| Compound | System | Method | Remark | Result |
|---|---|---|---|---|
| amorphous Al2O3 surface with an OH density of 7.2 nm⁻² | reaction O-H* + acetone → O-(acetone·H)*, 1.11 nm² supercell | rev-vdW-DF2//r2SCAN+rVV10 | r2SCAN+rVV10 missed its lab check on barriers; one patch of a glass that a learned potential made; the slab has a lower form | E_TS relative to the separated reactants 0.07 eV |
| water-induced Si–Si bond scission in the Si(OH)2F-SiH3 cluster model of silicon in aqueous solution | model with 3 extra explicit waters, reacting associatively in pure water | ωB97M-V/C-PCM//B3LYP-D4 | this method missed its lab check | complexation free energy at 25 °C (reactant complex minus separated reactants) 7.5 kJ/mol; Gibbs free energy of the first transition state (Si-O bond formation and H transfer) relative to the separated reactants at 25 °C 61.3 kJ/mol; ΔG(separated reactants → intermediate adduct) at 25 °C 55.6 kJ/mol; Gibbs free energy of TS2 (Si–Si cleavage with 3 H transfers) relative to the separated reactants at 25 °C 94.3 kJ/mol; product-complex free energy at 25 °C, referenced to the free reactants -103.7 kJ/mol |
| HCl adsorbed on CH3-terminated Si(111), with one CH3 on each top Si atom | not dissociated, surface concentration 0.87E14 cm-2 | CCSD(T)-corrected RPA+rSE//r2SCAN+rVV10 | not checked against measurements | adsorption energy E_ads (negative = exothermic) -0.12 eV |
| atomic H adsorbed on 4H-SiC(0001), with one H on each top Si atom | coverage 1.02 per nm² | HSE06-D3//r2SCAN+rVV10 | not checked against measurements; at best metastable, as a reacted form is lower in r2SCAN+rVV10; a bond of the surface opens | adsorption energy E_ads (negative = exothermic) 0.05 eV; E(adsorbate/surface) − E(surface) − ½E(H2) 2.31 eV |
| gas-phase bond fission of OsO2 yielding OsO + O | - | PBE0-D3(BJ)//ωB97X-D3(BJ) | not checked against measurements; a ground state's spin is unsure; lacks the spin-orbit correction | BDE at 0 K 6.45 eV |
| a-SiO2 (4.1 OH/nm²) | band of the Si-O stretch of OH bonded to Si (mixed with the motion of the slab's own bonds; 2 modes per cell) at the reacting site after the step O-H* + O-SiMe2(NMe2)* → (O)2SiMe2* + HNMe2 (earlier: SiMe2(NMe2)2 binds at O-H and loses NMe2 as HNMe2), cell area 1.5 nm² | r2SCAN+rVV10 | not checked against measurements; one small patch, and a learned potential made the glass; the product may have lower forms | IR band intensity per simulation cell (electric field along the surface normal) 110 km/mol |
| bond scission of adsorbed CH2NC(CH3)NC that gives CHNC(CH3)NC* and H* on cobalt (0001) | - | harmonic transition-state theory on rev-vdW-DF2 | this method missed its lab check on barriers | log10 of the forward rate constant in s⁻¹ at 200 °C 10.2; log10 of the forward rate constant in s⁻¹ at 300 °C 10.7; log10 of the forward rate constant in s⁻¹ at 400 °C 11.1; log₁₀(k_−1/s⁻¹), reverse step, per site with θ = 1 for each reacting adsorbate, T = 300 °C 7.8 |
| substrate-free HfO2 film with a thickness of 8 cation layers, cut parallel to the (101) plane of the polar Pca21 crystal | polar along c, peroxide formed by adding 1 O to each face of the 36 Å² cell | r2SCAN+rVV10 | not checked against measurements; it may have no barrier to the lower form; only metastable | ECoN in cation layer 1 (numbered from the positive face of the polarization) 5.6; ECoN in cation layer 2 (numbered from the positive face of the polarization) 6.5; ECoN in cation layer 3 (numbered from the positive face of the polarization) 6.7; ECoN in cation layer 4 (numbered from the positive face of the polarization) 6.6; ECoN in cation layer 5 (numbered from the positive face of the polarization) 6.3; ECoN in cation layer 6 (numbered from the positive face of the polarization) 6.7 |